With DFT (r2SCAN), we obtain for a (110)-oriented orthorhombic TiCu₂ surface in Cmcm (Cu-terminated, with Ti beneath) a directionally averaged tensile surface stress of 1.5 N/m.

Calculations on a random alloy of W₀.₂₆₇Ta₀.₇₃₃B in Cmcm with DFT (r2SCAN) yield a cell volume per atom of 11.0 Å^3/atom.